tetragonal Cs<sub>2</sub>AgSiBr<sub>5</sub>Cl in I4mm | PET-OMAD-S (machine-learned potential) (remark: without LO-TO splitting) | highest Γ-point phonon frequency: 248 cm^-1
monoclinic Cd<sub>3</sub>Zn<sub>3</sub>S<sub>2</sub>Te<sub>4</sub> in Pm | Stillinger-Weber (force field) (remark: without LO-TO splitting) | highest Γ-point phonon frequency: 402 cm^-1
orthorhombic TaFeIrNi in Pmmm | PET-OMat-S (machine-learned potential) (remark: without LO-TO splitting) | highest Γ-point phonon frequency: 240 cm^-1
rhombohedral Y<sub>3</sub>As<sub>2</sub> in R-3m | DFT-LDA (remark: without LO-TO splitting) | highest Γ-point phonon frequency: 220 cm^-1
tetragonal Ba<sub>2</sub>FeF<sub>6</sub> in I4/mmm | MACE-MPA-0 (machine-learned potential) (remark: doubtful: it relaxed to a cell whose proportions differ from the given one's by over 8%; without LO-TO splitting) | highest Γ-point phonon frequency: 416 cm^-1
rhombohedral AlGa<sub>3</sub>Sb<sub>2</sub>As<sub>2</sub> in R3m | MACE-MPA-0 (machine-learned potential) (remark: without LO-TO splitting) | highest Γ-point phonon frequency: 303 cm^-1
orthorhombic LaY<sub>2</sub>RhPd<sub>2</sub>Sn<sub>3</sub> in Amm2 | MACE-MPA-0 (machine-learned potential) (remark: without LO-TO splitting) | highest Γ-point phonon frequency: 182 cm^-1
tetragonal Mn<sub>2</sub>ZnGa in P4/mmm | PET-OMat-S (machine-learned potential) (remark: without LO-TO splitting) | highest Γ-point phonon frequency: 254 cm^-1